At the DD-PBE0 level, a substitutional nitrogen impurity (N_O) in amorphous In-Ga-Zn-O of composition In:Ga:Zn = 1:1:4 (in place of an O atom that had two Zn neighbors at 1.90 and 1.91 Å and one In neighbor at 2.07 Å) (remark: a learned potential made the glass; not checked against measurements, and a related check on crystals missed; a single hole may be bound too weakly; one site in one model; may include the glass's own relaxation) shows a transition level below conduction band (0/-1) of 1.10 eV and a transition level above valence band (0/-1) of 2.22 eV.
At the r2SCAN level, O interstitial in amorphous Ga-Zn-O (Ga:Zn = 1:1) (at a site where it rests at charge 0 as a peroxide ion, with O bonded to Zn at 2.02 Å, Ga at 2.04 Å, Zn at 2.25 Å, and O bonded to Zn at 1.99 Å, Zn at 2.02 Å) (remark: a learned potential made the glass; not checked against measurements, and a related check on crystals missed; the RPA puts such levels lower in energy; one site in one model) shows a transition level below conduction band (0/-2) of 1.22 eV.
According to DD-PBE0, H interstitial in amorphous In-Zn-O (In:Zn = 2:1) (168-atom model no. 3) (remark: a learned potential made the glass; not checked against measurements) has a transition level below conduction band (+1/-1, between each charge's most stable site, counting only the hydride at -1) of -1.12 eV and a transition level below conduction band (+1/-1, between each charge's most stable site) of -0.55 eV.
At the DD-PBE0 level, O interstitial in amorphous In-Zn-O (In:Zn = 1:3) (site hosting a peroxo group at defect charge 0, one O having Zn and In neighbors at 1.95 and 2.21 Å respectively, its partner two Zn at 1.95 and 2.06 Å) (remark: a learned potential made the glass; not checked against measurements, and a related check on crystals missed; one site in one model; includes a lasting rearrangement of the glass) shows a transition level below conduction band (0/-2) of 0.63 eV and a transition level above valence band (0/-2) of 2.14 eV.
At the r2SCAN level, interstitial oxygen in amorphous indium gallium zinc oxide (In:Ga:Zn = 10:1:1) (site average) (remark: a learned potential made the glass; not checked against measurements, and a related check on crystals missed; the RPA puts such levels lower in energy) shows a transition level below conduction band (0/-2) of 0.48 eV.
At the DD-PBE0 level, interstitial oxygen in amorphous InGaZnO4 quenched at 3 K/ps (at a site where it rests at charge 0 as a peroxide ion, with O bonded to Zn at 1.97 Å, Ga at 2.11 Å, In at 2.29 Å, and O bonded to Zn at 2.08 Å, Zn at 2.14 Å) (remark: a learned potential made the glass; not checked against measurements, and a related check on crystals missed; a single hole may be bound too weakly; one site in one model) shows a transition level below conduction band (-1/-2) of 1.68 eV and a transition level above valence band (-1/-2) of 1.85 eV.
According to HSE06, F on O's site in amorphous Ga-Zn oxide (Ga:Zn = 1:5) (at an O site originally bonded to Ga at 1.80 Å, Ga at 1.82 Å, Zn at 1.96 Å) (remark: a learned potential made the glass; not checked against measurements; one site in one model; the ion has left its site, so it's more like an interstitial near a neutral vacancy; a lower form of another sort isn't counted) has a transition level below conduction band (+1/-1) of -0.07 eV.
According to HSE06, interstitial oxygen in amorphous indium gallium zinc oxide (In:Ga:Zn = 3:1:2) (site whose relaxed geometry at charge 0 is a peroxide anion, cation neighbors In at 2.15 and 2.17 Å for one O, Zn at 2.00 Å and In at 2.26 Å for its partner) (remark: a learned potential made the glass; not checked against measurements, and a related check on crystals missed; the RPA puts such levels lower in energy; one site in one model) has a transition level below conduction band (0/-2) of 0.87 eV.
According to r2SCAN, a substitutional fluorine impurity (F_O) in amorphous In-Ga-Zn-O of composition In:Ga:Zn = 4:1:1 (O site, original bond lengths Ga–O 1.98 Å, Zn–O 2.05 Å, In–O 2.11 and 2.21 Å) (remark: a learned potential made the glass; not checked against measurements; one site in one model; may include the glass's own relaxation; in a larger cell the conduction band may take its electrons) has a transition level below conduction band (+1/-1) of -0.93 eV.
At the DD-PBE0 level, O interstitial in amorphous In-Zn-O (In:Zn = 1:5) (peroxo species when q = 0, r(O–Zn) = 1.99, 2.01, 2.30 Å and, for the partner atom, r(O′–Zn) = 1.96, 2.05 Å) (remark: a learned potential made the glass; not checked against measurements, and a related check on crystals missed; one site in one model) shows a transition level below conduction band (0/-2) of 0.68 eV and a transition level above valence band (0/-2) of 1.99 eV.
At the HSE06 (relaxed in HSE06) level, missing oxygen atom in amorphous In-Ga-Zn oxide with In, Ga and Zn in the atomic ratio 1:3:2 (168-atom model no. 8) (remark: a learned potential made the glass; not checked against measurements; the RPA puts such levels lower in energy) shows a transition level below conduction band (+2/0, between each charge's most stable site) of -0.04 eV.
According to HISS, a substitutional nitrogen impurity (N_O) in amorphous In-Ga-Zn-O of composition In:Ga:Zn = 1:2:1 (at an O site originally bonded to Ga at 1.84 Å, Zn at 1.88 Å, Ga at 1.88 Å) (remark: a learned potential made the glass; not checked against measurements, and a related check on crystals missed; one site in one model; may include the glass's own relaxation) has a transition level below conduction band (+1/-1) of 0.92 eV and a transition level above valence band (+1/-1) of 2.90 eV.
At the r2SCAN level, interstitial hydrogen in amorphous indium gallium zinc oxide (In:Ga:Zn = 2:1:3) (162-atom model no. 4) (remark: a learned potential made the glass; not checked against measurements; the RPA puts such levels lower in energy; the trap may ionise in a larger cell) shows a transition level below conduction band (+1/-1, between each charge's most stable site) of -0.89 eV.
According to r2SCAN, interstitial O in amorphous In-Ga-Zn oxide (In:Ga:Zn = 1:4:1) (at a site where it rests at charge 0 as a peroxide ion, with O bonded to Ga at 1.90 Å, Zn at 2.00 Å, and O bonded to Ga at 2.00 Å, Ga at 2.18 Å) (remark: a learned potential made the glass; not checked against measurements, and a related check on crystals missed; the RPA puts such levels lower in energy; one site in one model) has a transition level below conduction band (0/-2) of 1.48 eV.
According to DD-PBE0, interstitial O in amorphous In-Ga oxide (In:Ga = 1:5) (mean over sites) (remark: a learned potential made the glass; not checked against measurements, and a related check on crystals missed) has a transition level below conduction band (0/-2) of 1.85 eV and a transition level above valence band (0/-2) of 2.46 eV.
At the HSE06 level, interstitial O in amorphous Ga-Zn oxide (Ga:Zn = 5:1) (at a site where it rests at charge 0 as a peroxide ion, with O bonded to Ga at 1.94 Å, Ga at 2.27 Å, and O bonded to Ga at 1.92 Å, Zn at 2.25 Å, Ga at 2.32 Å) (remark: a learned potential made the glass; not checked against measurements, and a related check on crystals missed; a single hole may be bound too weakly; one site in one model) shows a transition level below conduction band (0/-1) of 1.87 eV, a transition level below conduction band (-1/-2) of 1.84 eV, a transition level above valence band (0/-1) of 1.50 eV and a transition level above valence band (-1/-2) of 1.53 eV.